DFT results

Crystal & Space group & Method & Result \\
\hline
trigonal CsKHgF₆ & P3m1 & DFT (r2SCAN) & electrons per atom (filled shells, F 2p) 5.6; band centre from the valence band top (filled shells, F 2p) -1.69 eV \\
tetragonal Ti₄PdPt & P4/mmm & DFT (r2SCAN) & electrons per atom (filled shells, Ti 3d) 2.9; band centre from the Fermi level (filled shells, Ti 3d) -1.67 eV; electrons per atom (filled shells, Pd 4d) 9.2; band centre from the Fermi level (filled shells, Pd 4d) -4.08 eV; electrons per atom (filled shells, Pt 5d) 8.9; band centre from the Fermi level (filled shells, Pt 5d) -4.35 eV \\
monoclinic C₅H₄MnN₂O₅ & P2₁ & r²SCAN+rVV10 & electrons per atom (filled shells, Mn 3d) 5.2; band centre from the valence band top (filled shells, Mn 3d) -1.67 eV; electrons per atom (filled shells, C 2p) 2.1; band centre from the valence band top (filled shells, C 2p) -6.81 eV; electrons per atom (filled shells, O 2p) 4.8; band centre from the valence band top (filled shells, O 2p) -5.07 eV \\
triclinic C₃₀H₃₀N₂O₁₆Tm₂ & P1̄ & r²SCAN+rVV10 & electrons per atom (filled shells, N 2p) 2.9; band centre from the valence band top (filled shells, N 2p) -3.94 eV; electrons per atom (filled shells, H 1s) 0.6; band centre from the valence band top (filled shells, H 1s) -5.06 eV; electrons per atom (filled shells, Tm 5d) 1.1; band centre from the valence band top (filled shells, Tm 5d) -3.65 eV \\
cubic CsBC₃BrF₉ & P2₁3 & DFT (r2SCAN) & electrons per atom (filled shells, Cs 5p) 6.0; band centre from the valence band top (filled shells, Cs 5p) -5.70 eV; electrons per atom (filled shells, B 2p) 2.1; band centre from the valence band top (filled shells, B 2p) -3.21 eV; electrons per atom (filled shells, C 2p) 1.6; band centre from the valence band top (filled shells, C 2p) -6.97 eV \\
trigonal C₂H₅CuINS & P31c & r²SCAN+rVV10 & electrons per atom (filled shells, C 2p) 2.7; band centre from the valence band top (filled shells, C 2p) -6.41 eV; electrons per atom (filled shells, S 3p) 4.4; band centre from the valence band top (filled shells, S 3p) -3.90 eV; electrons per atom (filled shells, I 5p) 5.6; band centre from the valence band top (filled shells, I 5p) -2.30 eV \\
ScPtGe & P-62m & DFT (r2SCAN) & electrons per atom (filled shells, Sc 3d) 1.8; band centre from the Fermi level (filled shells, Sc 3d) -2.75 eV; electrons per atom (filled shells, Pt 5d) 8.9; band centre from the Fermi level (filled shells, Pt 5d) -4.23 eV; electrons per atom (filled shells, Ge 4s) 1.5; band centre from the Fermi level (filled shells, Ge 4s) -9.31 eV \\
tetragonal Ag₂AuSnS₄ & I4̄2m & DFT (r2SCAN) & electrons per atom (filled shells, Ag 4d) 9.8; band centre from the Fermi level (filled shells, Ag 4d) -3.40 eV; electrons per atom (filled shells, Au 5d) 9.5; band centre from the Fermi level (filled shells, Au 5d) -3.34 eV; electrons per atom (filled shells, Sn 5s) 1.2; band centre from the Fermi level (filled shells, Sn 5s) -8.63 eV \\